Calculated properties

LAK ΔSCF on r2SCAN geometries predicts that a Zn atom (neighbours O at 1.93, 1.97 and 1.99 Å; H at 1.60 Å; nearest metal In at 2.82 Å; 1.6 Å from the defect) at interstitial H (charge -1; as H on metal; nearest metals Zn at 1.6 Å, In at 2.0 Å, Zn at 2.3 Å, Zn at 2.8 Å and In at 3.3 Å) in non-crystalline In-Zn oxide of metal composition In:Zn = 1:2 (remark: not checked against measurements; a learned potential made the glass; usually not the lowest form at this charge; without the cell's charged background, about 0.2 eV higher per unit of positive charge) has a Zn 2p core-level binding energy shift relative to the Zn average in the defect-free film of -0.07 eV.

ωB97X-D3(BJ) gives the exit-channel complex of the gas-phase AlCl3 + AlI3 → AlCl2I + AlClI2 ligand exchange (in the singlet electronic state) a r(Al–Cl) for the bond made in the reaction of 2.27 Å and an aluminum-chlorine bond order from Mayer analysis for the bond that the reaction forms of 0.69.

PBE0-D3(BJ)/SMD//B3LYP-D4 with no outer waters gives the aqueous conversion of [Ru(C6H4O2)(H2O)4]⁺ (octahedral, doublet, ligand bound by 2 phenolic O) to [Ru(C6H5O2)(OH)(H2O)4]⁺ (octahedral, doublet, ligand bound by 1 phenolic O, protonated at phenolic O) (balanced by liquid water; ligand, in any protonation state: catecholate) (remark: not checked against measurements) a ΔG° at 25 °C of 34.7 kJ mol⁻¹.

ωB97X-D3(BJ) gives gaseous ZrEtCl3 (name: trichloro(ethyl)zirconium) a ZPVE of 1.839 eV.